Calculations on a Ga atom (with a share of the trapped electrons; neighbours O at 1.92, 1.92 and 1.96 Å; nearest metal Zn at 2.51 Å; 1.74 Å from the defect) at an O vacancy (charge 0; the missing O was bonded to 1 In, 2 Ga and 1 Zn; nearest metals Zn at 1.5 Å, Ga at 1.7 Å, Ga at 2.3 Å, In at 2.4 Å and Ga at 3.7 Å) in a-InGaZnO₄ at a low density of 5.53 g/cm³ with r2SCAN ΔSCF (remark: not checked against measurements; a learned potential made the glass) yield a Ga 2p core-level binding energy shift relative to the Ga average in the defect-free film of -0.22 eV.